First-principles data

IrPt2 in Immm, orthorhombic, ε_biax = +3% in the (001) plane / revTPSS (remark: doubtful: the average over energy may be far from the value at the Fermi level itself, and can even change the other way) / density of states within about 0.2 eV of the Fermi level 1.736 states/eV per atom
TaPtAl2 in I4/mmm, tetragonal / PBEsol / density of states within about 0.2 eV of the Fermi level 0.564 states/eV per atom / mean Fermi velocity 3.609 10⁵ m/s
MnFe4Co3 in Cmm2, orthorhombic, ε_biax = -1.5% in the (001) plane / PBE / density of states within about 0.2 eV of the Fermi level 1.037 states/eV per atom / spin polarisation near the Fermi level -11.81 % / largest spin moment on one atom 2.547 μB / mean in-plane stress, positive in tension -5.810 GPa
Ge5Si2C in P3m1, trigonal / PBE+SOC / density of states within about 0.2 eV of the Fermi level 0.079 states/eV per atom
L10 PtZn in P4/mmm, tetragonal / RPBE / density of states within about 0.2 eV of the Fermi level 0.227 states/eV per atom / mean Fermi velocity 11.20 10⁵ m/s / shear modulus (Hill average) 60.66 GPa / Young's modulus (Hill average) 161.7 GPa / elastic constant C11 271.3 GPa / elastic constant C12 86.75 GPa
Ta2Nb2WP5 in R-3m, rhombohedral / PW91 / density of states within about 0.2 eV of the Fermi level 0.728 states/eV per atom
SrPbNb2O6 in P4/mmm, tetragonal / r2SCAN+rVV10 / density of states within about 0.2 eV of the Fermi level 0.317 states/eV per atom
delta′-dititanium nitride, ε_biax = +2% in the (001) plane / PBEsol / density of states within about 0.2 eV of the Fermi level 0.468 states/eV per atom / energy relative to the unstrained cell 13.84 meV/atom / mean in-plane stress, positive in tension 8.616 GPa